DFT results

MnSn2SbO8 (Cmmm), Ga substituting for Sn, 1 in 4 by HSE06 → density of states within about 0.4 eV of the Fermi level 0.000 states/eV per atom, net spin moment of the cell 7 μB, largest spin moment on one atom 3.504 μB
S₂SeSn₃Te₃ (#146) by r²SCAN+D3(BJ) → density of states within about 0.4 eV of the Fermi level 0.236 states/eV per atom
Ca2AuZn4Si3 (P-4m2) by r2SCAN → density of states within about 0.4 eV of the Fermi level 0.239 states/eV per atom
Co₅NiSe₈ (#119), neutral V_Co center (6-fold site), 28-atom cell by LDA → density of states within about 0.4 eV of the Fermi level 0.680 states/eV per atom
B₄Fe (#58), Ni_Fe center, 1 in 8 by optB88-vdW → density of states within about 0.4 eV of the Fermi level 0.358 states/eV per atom
HfO₆Pb₂Ru (#87) by BEEF-vdW → density of states within about 0.4 eV of the Fermi level 0.299 states/eV per atom, spin polarisation near the Fermi level -80.43 %, largest spin moment on one atom 1.383 μB
Fe₂Si (#164), Cr_Si center, 1 in 12 by OFR2 (remark: doubtful) → density of states within about 0.4 eV of the Fermi level 0.613 states/eV per atom, spin polarisation near the Fermi level 27.11 %, net spin moment of the cell 22.48 μB, largest spin moment on one atom 2.551 μB
Ag₃Au₃CuPd (#5) by PBEsol (remark: doubtful: it relaxed to a cell whose proportions differ from the given one's by over 8%) → density of states within about 0.4 eV of the Fermi level 0.326 states/eV per atom, energy of mixing from PdCuAu6 and PdCuAg6 in the I4/mmm structure -34.15 meV/atom
Heusler AlNbRu₂, Zn_Ru center, 1 in 16 by HSE06 → density of states within about 0.4 eV of the Fermi level 0.074 states/eV per atom
Co₃Ti₄W (#123), Hf_Ti center (next to 4 Co, 6 Ti and 4 W), 1 in 16 by HISS → density of states within about 0.4 eV of the Fermi level 0.565 states/eV per atom
Heusler AlPd₂Sc, Si_Al center, 1 in 8 by HSE06 → density of states within about 0.4 eV of the Fermi level 0.377 states/eV per atom
PtNi3Si4 (P21/m) by PBEsol → density of states within about 0.4 eV of the Fermi level 0.286 states/eV per atom